We ran Boltzmann equation in r2SCAN+U, with Ra's mass set to 137.3 on Ra2U2O7 [Imma] (temperature: 600, mass of: Ra, mass: 137.3) and found that its mean relative phonon linewidth at 600 K (BTE, r2SCAN+U, one element's mass changed) is 7.70 %, its interband tunnelling share of the lattice thermal conductivity at 600 K (Boltzmann equation, r²SCAN+U, modified mass for one element) is 43.00 %, its 4ph share of the total scattering rate of heat-carrying phonons at 600 K (r2SCAN+U phonon BTE, mass substitution on one element) is 18.0 % and its mean free path above which phonons carry half of the heat at 600 K (Boltzmann transport equation, r²SCAN+U, altered mass for one element) is 2.6 nm. We ran r²SCAN on Gd2Ti2O7 [Fd-3m] and found that its V/N is 12 Å3/atom. We ran r²SCAN on CoIrAl6 [P-6m2] and found that its V/N is 15 Å3/atom. When the (0001) surface of YNb3O6 [P6322] is calculated with r²SCAN, the workfunction is 2.9 eV. We ran r²SCAN on Sc2Mg12N3 [R-3m] (spin-orbit: if heavy) and found that its ρph(300 K) along the best-conducting direction (r2SCAN, SOC-corrected where applicable) is 7.26 μΩ cm, its resistivity anisotropy ρ_max/ρ_min (r2SCAN, with any spin-orbit correction) is 174.76, its Ziman resistivity ρe-ph at T = 77 K (r²SCAN plus SOC correction, if any) is 1.27 μΩ cm, its relative increase in electron-phonon resistivity with temperature at 300 K in r²SCAN (spin-orbit correction included, if any) is 0.384 % per K, its r2SCAN Drude scattering time τ of electrons at 300 K, including any SOC correction is 21.2 fs and its plasma frequency ωp (r²SCAN, with any spin-orbit correction) is 4.61 eV. When the (21-31) surface of HfNb3O6 [R-3] is calculated with r²SCAN, the surface energy is 1.3 J m⁻². We ran r2SCAN+D4 on CuScGaF7 [P-1] and found that its magnetic moment is 0.0 Bohr magnetons per atom. We ran r²SCAN on BaSc2Si2O8 [R-3] and found that its V/N is 13 Å3/atom. When CaDyTiNbO4N2 [Pc] is calculated with r2SCAN, of the electrons alone, at long wavelengths, the index of refraction (n) is 2.669 and the birefringence δ is 0.526. We ran r²SCAN on Fe2CoRh [P4/mmm] and found that its maximum local magnetic moment is 3.28 Bohr magnetons, its saturation magnetic polarisation Js is 2.15 T, its absolute spin polarisation at the Fermi level is 53 % and its energy of the lowest non-ferromagnetic order relative to the ferromagnetic state is 197 meV per magnetic atom. We ran r²SCAN on Ti20Ge9Sb3 [Pm] and found that its incompressibility is 132 GPa. When Li7I8 [C2/m] is calculated with HSE, the calculated Eg (direct) is 2.88 eV. When ordered Ge0.75Si0.25 [P-4m2] is calculated with r2SCANh, the V/N is 22 Å3/atom. When SrCaBr2F2 [P4mm] is calculated with r2SCAN+rVV10, the V/N is 20 Å3/atom. We ran r²SCAN on Y4SbTe3 [Pm-3m] and found that its ρ(300 K) is 35 μΩ cm. We ran r2SCAN+rVV10 on Cs2ZnSnTe4 [Fddd] and found that its magnetic moment is 0.0 Bohr magnetons per atom. When In3PS3 [C2221] is calculated with HSE, the calculated Eg (direct) is 1.97 eV, the crystallographic density Dx is 4.14 g/cm3 and the energy relative to competing phases is 28 meV per atom. Measurements on In3PS3 (cubic) find a density of 4.99 g/cm³. We ran r²SCAN on GdCuO2 [I41/amd] and found that its crystallographic density Dx is 6.89 g/cm3, its energy relative to competing phases is 111 meV per atom and its E_coh per atom is 5.81 eV/atom. We ran r2SCAN+rVV10 on LiScAl2 [F-43m] and found that its crystallographic density Dx is 2.61 g/cm3, its E_coh per atom is 3.53 eV/atom and its N(EF) is 0.325 per eV per atom. When ScWC2 [R-3m] is calculated with r²SCAN, the magnetic moment is 0.0 Bohr magnetons per atom. When ordered Mg0.5Cd0.5S [P3m1] is calculated with HSE, the calculated Eg (direct) is 2.58 eV. When KScVO4F [Pna21] (temperature: 300) is calculated with r²SCAN, the four-phonon scattering fraction for heat-carrying modes at 300 K from the Boltzmann transport equation with r2SCAN is 18.1 % and the mean free path above which phonons carry half of the heat at 300 K (Boltzmann transport, r²SCAN) is 5.5 nm. When ordered ZnI1.5Cl1.5 [C2] is calculated with r2SCANh, the calculated Eg (direct) is 2.88 eV, the calculated E_gap with SO coupling is 2.61 eV, the crystallographic density Dx is 3.70 g/cm3 and the energy relative to competing phases is 5 meV per atom. When Al4Ge3O12 [C2/m] (temperature: 300) is calculated with HSE, the maximum directional lattice thermal conductivity κ_lat at T = 300 K (BTE with HSE06 force constants) is 37.57 W/(m·K), the average isotopically pure lattice thermal conductivity at 300 K (BTE, HSE06) is 24.08 W/(m·K), the fraction of the scattering of heat-carrying phonons arising from four-phonon (4ph) processes in an HSE06 Boltzmann transport calculation at 300 K is 2.4 %, the phonon mean free path at 50% cumulative lattice thermal conductivity at 300 K (BTE, HSE06) is 62.1 nm, the κL along a at 300 K (HSE06, BTE) is 17.11 W/(m·K) and the BTE-calculated LTC along the b axis at 300 K using HSE06 is 37.57 W/(m·K). We ran r2SCAN+rVV10 on Pb4LaAgSe6 [I41/amd] and found that its V/N is 28 Å3/atom. When MgZnTeSe [R3m] is calculated with r2SCAN+rVV10, the a-axis lattice thermal conductivity at 300 K (r2SCAN, phonon BTE) is 15.03 W/(m·K), the κph(300 K) parallel to b from the Peierls–Boltzmann equation at the r²SCAN level is 15.03 W/(m·K), the c-axis lattice thermal conductivity at 300 K from the Boltzmann transport equation with r2SCAN is 11.01 W/(m·K), the mean free path above which phonons carry half of the heat at 300 K (Boltzmann transport, r²SCAN) is 111.3 nm, the isotopically pure average lattice thermal conductivity at 300 K (r2SCAN, BTE) is 14.35 W/(m·K) and the four-phonon scattering fraction for heat-carrying modes at 300 K from the Boltzmann transport equation with r2SCAN is 15.4 %. We ran r2SCAN+rVV10 on SnMo4Tc2Se8 [P-1] and found that its incompressibility is 74 GPa. We ran r²SCAN on the (331) surface of HfAuSn [F-43m] and found that its surface energy is 0.8 J m⁻². When Sr3LaO4 [Pm-3m] is calculated with GGA-PBEsol, the V/N is 17 Å3/atom. We ran HSE on PN2H [I212121] and found that its magnetic moment is 0.0 Bohr magnetons per atom. When Li3PbBi3Te7 [R3] (temperature: 600, bands: hse06, carriers: electrons, doping: 19) is calculated with strained cells' stresses (r2SCAN), the longitudinal modulus used as AMSET input is 49 GPa. We ran Eliashberg theory (on r2SCAN's linear response, with PBEsol's spin-orbit correction) on Pt3Cu2ZnH2 [P4/mmm] (spin-orbit: if heavy) and found that its r2SCAN superconducting transition temperature from isotropic Eliashberg theory including any spin-orbit correction is 2.1 K, its r2SCAN superconducting critical temperature from the anisotropic Eliashberg equations with any spin–orbit coupling (SOC) correction applied is 8.0 K, its r2SCAN electron-phonon coupling constant λ including any spin-orbit correction is 0.52, its logarithmic average phonon frequency ω_log in r2SCAN, including any spin-orbit correction is 27.6 meV, its linear specific heat coefficient γel (r2SCAN, incl. any SOC correction) is 7.00 mJ/(mol K²) and its r2SCAN London penetration depth λL in the clean limit, including any SOC correction is 40 nm.